Simulation summary

- Ra2Si (space group Fm-3m), nitrogen substitutional on silicon (N_Si), 1 out of 8: PBEsol average DOS within approximately ±0.4 eV of the Fermi level 0.581 states/eV per atom
- TaZr2HfN4 (space group P3m1), neutral hafnium vacancy (V_Hf), 32-site supercell: optB88-vdW average DOS within approximately ±0.4 eV of the Fermi level 0.249 states/eV per atom
- Ga4Zn2ZrHf (space group I4/mmm): r2SCAN average DOS within approximately ±0.4 eV of the Fermi level 0.243 states/eV per atom, G_VRH 72.94 GPa, Hill Young's modulus EH 180.9 GPa, isotropic Poisson ratio (VRH) 0.240, polycrystalline longitudinal sound velocity 4.975 km s⁻¹, transverse elastic wave velocity in the polycrystal 2.910 km s⁻¹
- HgLiRbF6 (space group P312), neutral mercury self-interstitial (Hg_i), 27-site supercell: optB88-vdW average DOS within approximately ±0.4 eV of the Fermi level 0.432 states/eV per atom